Calculated properties

With r2SCAN, we obtain for beta-KSiH3 [Pnma] an E_form of -0.18 eV/atom.